CaAu3B in P4mm / DFT (PBEsol) / density of states within about 0.2 eV of the Fermi energy: 0.250 states/eV per atom / G_VRH: 15.89 GPa / VRH Young's modulus: 45.70 GPa / elastic stiffness coefficient c11: 191.6 GPa / elastic stiffness coefficient c12: 70.21 GPa / elastic stiffness coefficient c13: 98.07 GPa
IrCoW in Imm2, no. 44 / r²SCAN+SOC / net magnetic moment μ: 0.44 Bohr magnetons per atom
AlFe3 in Fm-3m, no. 225, +1% biaxial strain in the (001) plane / MEAM (force field) / lowest zone-center optical phonon frequency (negative if imaginary): 224.4 cm^-1
baddeleyite TiO2, -1.5% biaxial strain in the (001) plane / DFT (PBEsol) / first-shell O bond distance (max.): 2.146 angstrom / εzz (z normal to the (001) plane): 1.214 %
SnMnCu2SSe3 in Cm, no. 8 / r2SCAN meta-GGA (remark: without LO-TO splitting) / maximum zone-center phonon frequency (no LO-TO splitting): 306 cm^-1
φ-AgIn2 in I4/mcm, -1% biaxial strain in the (001) plane / DFT (PBEsol) / density of states within about 0.2 eV of the Fermi energy: 0.378 states/eV per atom / average in-plane normal stress (+ tensile, − compressive): -1.202 GPa
ordered Sr0.25Ca0.75O in Pm-3m, no. 221, +3% biaxial strain in the (001) plane, other dimensions held / vdW-DF-C09 / strain energy Es: 20.03 meV per atom / average in-plane normal stress (+ tensile, − compressive): 6.710 GPa
TaLi7O6 in R3, no. 146, -2.25% biaxial strain in the (11-20) plane, other dimensions held / HSE06 hybrid DFT / calculated bandgap energy: 6.14 eV